{"formula": "bare Ir(111)", "case": "N atom (in C8H20N2Si; bonded to 2 C and Si, and to Ir of the surface) of reacted SiH2(NEt2)2 (split into C8H20N2Si (on Ir) and 2 × H (on Ir)), coverage 0.63 per nm²", "xc": "r2SCAN on r2SCAN+rVV10 geometries", "remark": "other products may be lower", "Bader atomic charge q(N) in the electronic ground state [e]": -1.37, "Bader charge of N with the core hole (hole charge included) [e]": -1.28, "change in adsorbate Bader electron population from the ground state to the core-hole state (overestimates electron transfer)": 0.68}
{"formula": "CoCp(CO)2 adsorbed on GaN(0001), with NH2 on three in four of the top Ga atoms and NH3 on the rest", "case": "coverage 0.95 per nm², intact", "xc": "r2SCAN+rVV10", "remark": "the slab has an unscreened polarization field", "q_ads (Bader, net) [e]": -0.02, "adsorption-induced vacuum level shift [eV]": -0.38}
{"formula": "osmium silicide OsSi", "sg": "Pm-3m, no. 221", "case": "freestanding 2.97-nm-thick (111)-oriented thin film, 35 atomic layers, both faces Si-terminated, 300 K, current along [10-1]", "xc": "PBEsol on rescaled r2SCAN geometries", "remark": "not checked against measurements", "conductance per unit width in the ballistic limit [G₀/nm]": 14.8, "ballistic conductance per unit area [×10¹⁵ S/m²]": 0.385, "ratio of ballistic conductance per cross-sectional area to that of the bulk": 0.819, "(σ/τ)/(σ/τ)_bulk at equal constant τ": 0.556}
{"formula": "amorphous ternary oxide containing indium and zinc in a mole ratio of 1 to 1", "case": "O atom (bonded to 3 In and 1 Zn; 3.94 Å from the defect) at interstitial H (charge -1; as H on metal; nearest metals Zn at 1.7 Å, Zn at 1.8 Å, Zn at 2.8 Å, Zn at 3.1 Å and In at 3.5 Å)", "xc": "HSE06 on r2SCAN geometries", "remark": "such values missed their lab check; a learned potential made the glass; usually not the lowest form at this charge", "¹⁷O QCC (C_Q) [MHz]": 2.64}
{"formula": "non-crystalline Ga2O3", "case": "Ga atom (with a share of the trapped electrons; neighbours O at 1.90 and 1.95 Å; H at 1.68 Å; nearest metal Ga at 2.47 Å; 1.2 Å from the defect) at an O vacancy with one H 2.4 Å away (charge -1; as H on metal; the missing O was bonded to 4 Ga; the metals nearest to the vacant site are Ga at 1.2 Å, Ga at 1.5 Å, Ga at 3.2 Å, Ga at 3.4 Å and Ga at 3.4 Å)", "xc": "HSE06 ΔSCF on r2SCAN geometries", "remark": "not checked against measurements; a learned potential made the glass; metals trap two of the electrons; without the cell's charged background, about 0.2 eV higher per unit of positive charge", "Ga 2p core-level shift (CLS) from the mean Ga binding energy in the pristine film [eV]": -0.02}
{"formula": "bixbyite In2O3", "sg": "Ia-3, no. 206", "case": "F atom occupying an O lattice site neighboring a C atom occupying an O lattice site, charge 0, spin 1/2, about C1 symmetry, nucleus: F with 2 In at 2.16 to 2.19 Å, part of the defect, 3.0 Å from the atom with the most spin", "xc": "HSE", "remark": "this charge is never the stable one; in a test radical the isotropic part was over 25% off the all-electron value", "¹⁹F principal hyperfine coupling constant (smallest in magnitude) [MHz]": -3.42, "principal fluorine-19 hyperfine coupling of intermediate magnitude [MHz]": -5.17, "¹⁹F hyperfine A-tensor eigenvalue with the largest absolute value [MHz]": 24.9, "core contribution to the ¹⁹F Fermi-contact hyperfine coupling [MHz]": -4.51}
{"formula": "regular Si–O bond near the SiO2/Al0.25Ga0.75N interface on the polar faces", "case": "1.4 Å into the amorphous SiO2 from interface 2, the N face, (000-1), of Al0.25Ga0.75N against SiO2, total charge 0, reaction: Si-O + H2 → Si-H + H-O", "xc": "HISS", "remark": "one path at one site in one model; the bonds that change differ from those named; not checked against measurements", "energy of the transition state with respect to the neutral site plus free H2 [eV]": 3.00}
{"formula": "aluminum nitride AlN", "case": "P atom occupying an Al lattice site, net spin 1 μB at charge +1 and 0 μB at charge 0, in a metastable form at charge 0", "xc": "HSE", "remark": "one charge is never the lowest (negative U); the carrier changes its orbital on the way; one vibration describes it poorly; such barriers missed their lab check, and real ones can be far lower", "Marcus activation energy for electron capture by the defect in charge state +1 [eV]": 0.00, "Marcus barrier for hole capture in charge state 0 [eV]": 0.22}
{"formula": "Sb solute at the Σ9(114)[1-10] STGB in bcc Mo", "case": "substituting for Mo 1.5 Å from the boundary plane, one solute atom per 0.84 nm²", "xc": "r²SCAN", "remark": "this method missed its lab check", "E_seg relative to a substitutional site in bulk Mo (negative if bound) [eV]": -0.54}
{"formula": "Zr single atom + V_Se(top) in free-standing 1H-MoSe2 monolayer", "xc": "RPBE on r2SCAN+rVV10 geometries", "remark": "the same calculation in r2SCAN+rVV10 missed its lab check; the highest hop lies on one face, not in the crossing", "ETS − E_free atom for penetration through the sheet [eV]": -1.62, "energy change from an adatom on the pristine sheet to the transition state for crossing the sheet [eV]": 0.27}
{"formula": "monoclinic ZrO2", "sg": "P21/c", "case": "Pd on Zr's site, net spin 1 μB at charge -1 and 0 μB at charge -2, in a metastable form at charge -1", "xc": "r²SCAN", "remark": "the carrier changes its orbital on the way; such barriers missed their lab check, and real ones can be far lower", "Marcus activation energy for electron capture by the defect in charge state -1 [eV]": 0.59}
{"formula": "the gas-phase protolysis Ta(CH3)3Cl2 + CH3SH → Ta(CH3S)(CH3)2Cl2 + CH4", "xc": "transition-state theory with Eckart tunneling on ωB97M-V//ωB97X-D3(BJ)", "remark": "this method missed its lab check on rates", "log₁₀[k∞(100 °C)/(cm³ molec⁻¹ s⁻¹)]": -24.5, "log₁₀[k∞(200 °C)/(cm³ molec⁻¹ s⁻¹)]": -22.6, "log₁₀[k∞(300 °C)/(cm³ molec⁻¹ s⁻¹)]": -21.3, "log₁₀[k∞(400 °C)/(cm³ molec⁻¹ s⁻¹)]": -20.3}
{"formula": "reaction SiH4* → SiH3* + H* on Si-terminated tetragonal MoSi2(112) precovered with 3.6 (Cp) per nm²", "case": "1.65 nm² cell", "xc": "harmonic transition-state theory on RPBE//rev-vdW-DF2", "remark": "the barrier may be too high, as the path starts above the reactants' lowest state; the layer rearranges into a higher form than its reference, and a lower one may exist; the search may have missed a lower arrangement of the layer; the reactant is unbound in this method, so this means little", "base-10 logarithm of the forward reaction rate constant in s⁻¹ at 200 °C": -3.6, "base-10 logarithm of the forward reaction rate constant in s⁻¹ at 300 °C": -1.0, "base-10 logarithm of the forward reaction rate constant in s⁻¹ at 400 °C": 0.8}
{"formula": "short-circuited Mo(110)/Hf0.5Zr0.5O2(001)/Mo(110) capacitor with a polar Pca2_1 film", "case": "8 cation planes thick, ordered alloy, bcc Mo strained to fit the film, single domain, polarization counted from cubic fluorite, with Sn in place of all the outermost cations at its top interface, polarized toward the top interface, at the interface that the polarization points toward", "xc": "r2SCAN+rVV10", "remark": "not checked against measurements; an interface reacted", "area-normalised count of contacts from film oxygen to electrode molybdenum [per nm²]": 21.5, "min. contact length (film O to electrode Mo) [Å]": 2.03, "mean contact distance d(O_film–Mo_electrode) [Å]": 2.12, "area-normalised count of contacts from film tin to electrode molybdenum [per nm²]": 16.4, "min. contact length (film Sn to electrode Mo) [Å]": 2.79, "mean contact distance d(Sn_film–Mo_electrode) [Å]": 3.15}
{"formula": "amorphous mixed oxide of indium, gallium and zinc in the atomic proportions 5:1:3", "case": "In atom (bonded to 5 O; to 6 O without the defect; 2.52 Å from the defect) at an O vacancy (charge +2; the missing O was bonded to 2 In and 2 Zn; nearest metals In at 2.1 Å, Zn at 2.4 Å, In at 2.5 Å, Zn at 2.7 Å and Zn at 2.9 Å)", "xc": "r²SCAN", "remark": "not checked against measurements; a learned potential made the glass; includes a lasting rearrangement of the glass; without the cell's charged background, about 0.2 eV higher per unit of positive charge; with the core hole its sign may differ", "In 1s XPS binding energy shift (initial-state approximation) referenced to the mean of all In sites in the defect-free film [eV]": -0.09, "ΔEB(In 1s, initial state) with respect to the same site in the defect-free cell [eV]": 0.32}
{"formula": "single N atom on suspended graphene containing a Stone–Wales defect", "case": "where it lands", "xc": "HSE06-D3(BJ) on r2SCAN+rVV10 geometries", "remark": "bonds of the sheet break open", "total magnetic moment [μ_B]": 1}
{"formula": "Ti_Mo defect in freestanding single-layer 2H-MoS2 at +4% biaxial strain", "xc": "r2SCAN+rVV10+SOC", "remark": "such values missed their lab check", "transition level ε(-/0) measured from the VBM [eV]": 0.51, "transition level ε(-/0) measured down from the CBM [eV]": 0.36, "vacuum-referenced (0/-1) charge transition level [eV]": -5.38, "transition level ε(2-/-) measured from the VBM [eV]": 1.41, "transition level ε(2-/-) measured down from the CBM [eV]": -0.53, "vacuum-referenced (-1/-2) charge transition level [eV]": -4.49}
{"formula": "amorphous ternary oxide containing gallium and zinc in a mole ratio of 2 to 1", "case": "Ga atom (bonded to 4 O; 3.90 Å from the defect) at an O vacancy holding one H (charge -1; as H on metal; the missing O was bonded to 3 Ga; nearest metals Ga at 1.5 Å, Ga at 1.7 Å, Ga at 2.1 Å, Zn at 3.6 Å and Ga at 3.6 Å)", "xc": "r²SCAN", "remark": "such values missed their lab check; a learned potential made the glass; metals trap two of the electrons", "quadrupole interaction constant C_Q of the ⁷¹Ga nucleus [MHz]": -18.0, "EFG asymmetry parameter η": 0.57}
{"formula": "4H-SiC", "case": "Mg atom occupying a Si lattice site neighboring an As atom occupying a Si lattice site, 4H polytype, charge -1, C1 symmetry", "xc": "PBEsol at r2SCAN's lattice", "remark": "the structure may be metastable in r2SCAN", "⟨d(Mg–C)⟩ over 4 C neighbors of the defect Mg [Å]": 2.079}
{"formula": "amorphous mixed oxide of indium, gallium and zinc in the atomic proportions 3:2:1", "case": "O atom (bonded to 2 In and 2 Zn; to 3 In and 2 Zn without the defect; 3.05 Å from the defect) at an O vacancy (charge +2; the missing O was bonded to 3 In and 1 Zn; nearest metals In at 2.3 Å, In at 2.3 Å, Zn at 2.5 Å, In at 2.5 Å and Ga at 3.4 Å)", "xc": "r²SCAN", "remark": "such values missed their lab check; a learned potential made the glass; includes a lasting rearrangement of the glass", "¹⁷O QCC (C_Q) [MHz]": -3.79, "EFG asymmetry parameter η": 0.65}
{"formula": "monoclinic HfO2", "sg": "P21/c", "case": "Ba on Hf's site, charge -1, spin 1/2, about C1 symmetry, nucleus: Hf with 7 O at 2.02 to 2.32 Å, 2.12 Å from the atom with the most spin", "xc": "DD-PBE0 on HSE06 geometries", "remark": "this charge is never the stable one; the isotropic part lacks core polarization", "A_iso(¹⁷⁷Hf) [MHz]": -5.32, "¹⁷⁷Hf dipolar HFC A_dip (A∥ = A_iso + 2A_dip) [MHz]": 1.58}
{"formula": "cobalt silicide CoSi2", "sg": "Fm-3m, no. 225", "case": "Mg on Si's site near Si on Co's site", "xc": "r²SCAN", "remark": "not checked against measurements", "ΔEf relative to substitutional Mg on the Co sublattice [eV]": -0.69}
{"formula": "stepped Si(001)-(2×1) with nonrebonded SB steps, H-terminated except at the reaction site", "case": "reaction Ge2H6(g) → GeH3* + GeH3* (dissociative adsorption) at two neighbouring atoms of a step's edge (bare Si and bare Si), 4.73 nm² cell", "xc": "rev-vdW-DF2//r2SCAN+rVV10", "remark": "not checked against measurements", "ΔE_ads before reaction (negative if bound) [eV]": -0.38, "reaction energy ΔE, separated reactants → product [eV]": -2.43}
{"formula": "zinc-blende CdTe", "sg": "F-43m", "case": "vacancy of Cd, net spin 1 μB at charge -1 and 0 μB at charge -2", "xc": "r²SCAN", "remark": "one charge is never the lowest (negative U); such values missed their lab check", "full width at half maximum of the emission band at 0 K for electron capture at charge -1 [eV]": 0.08, "emission linewidth at 0 K for hole capture by the -2 charge state [eV]": 0.07}